Computed values

We ran GGA-PBE on AuSr2 (I4/mmm) and found that its ΔEf is -0.52 eV per atom.
When thulium oxide iodide (TmOI) (P4/nmm) is calculated with optB86b-vdW, the density ρ is 7.59 g/cm³ and the energy above the lowest-energy combination of other phases is -119 meV atom⁻¹.
When PbBeF4 (I41/a) is calculated with r²SCAN, the clamped-ion permittivity ε∞ computed with the r2SCAN functional is 2.72.
When F6SiSn (P1) is calculated with r²SCAN, the electronic contribution to the dielectric constant is 2.45, the frequency of the softest optical mode at the Brillouin-zone center is 50 cm^-1, the ω_max(Γ) with LO–TO splitting is 839 cm^-1 and the mean wavenumber of the polar vibrational modes is 58 cm^-1.